Simulation summary

self-consistent phonons (a learned potential corrected by r²SCAN+rVV10, on DFT's structure as the potential relaxed it when warm) run on Na2MgH4 [I4/mmm], temperature: 300 finished: degree of anharmonicity σ at room temperature from SCPH with a machine-learned potential corrected to r2SCAN, neglecting zero-point vibrations = 0.39